DFT results

According to PBE, a thin film exposing the (100) face of O2V (≈9-Å-thick layer) has a DOS near E_F (about ±0.2 eV) of 0.406 states/eV per atom, a near-E_F spin polarization of 97.89 % and a maximum spin magnetic moment on a single atom of 1.375 μB.
At the PBE level, a nanosheet of 1T-NbSe2 (2L) shows a DOS near E_F (about ±0.2 eV) of 0.568 states/eV per atom.
According to WC, a (110) film of ScNbGa2 (about 8 Å thick, with Ti for the outermost Nb) has a DOS near E_F (about ±0.2 eV) of 0.928 states/eV per atom.
At the LDA level, C40 NbSi2 shows a DOS near E_F (about ±0.2 eV) of 0.392 states/eV per atom.
According to RPBE, rock-salt NSc (space group Fm-3m) has a DOS near E_F (about ±0.2 eV) of 0.021 states/eV per atom.
At the PBE level, the (110) facet of CHf3N2 (space group I4/mmm) (9.2 Å thin film) shows a DOS near E_F (about ±0.2 eV) of 0.200 states/eV per atom.
According to LDA, the (0001) facet of Co2Fe (space group P-3m1) (18.5 Å thin film) has a DOS near E_F (about ±0.2 eV) of 1.245 states/eV per atom, a near-E_F spin polarization of -67.47 % and a maximum spin magnetic moment on a single atom of 2.433 μB.
According to PBE, the (100) facet of CoNiPt (space group Imm2) (5.3 Å thin film) has a DOS near E_F (about ±0.2 eV) of 1.278 states/eV per atom, a near-E_F spin polarization of -75.69 % and a maximum spin magnetic moment on a single atom of 2.067 μB.
According to LDA, the (100) facet of AlSb (space group I-4m2) (8.2 Å thin film) has a DOS near E_F (about ±0.2 eV) of 0.479 states/eV per atom.
At the r²SCAN level, a thin film exposing the (001) face of Ag (≈12-Å-thick layer) shows a DOS near E_F (about ±0.2 eV) of 0.234 states/eV per atom.
According to r²SCAN, MoN4Ta2W (space group Cm) has a DOS near E_F (about ±0.2 eV) of 0.653 states/eV per atom.
According to PBEsol+D3(BJ), the (001) facet of alpha-HgNa (8.0 Å thin film) has a DOS near E_F (about ±0.2 eV) of 0.389 states/eV per atom.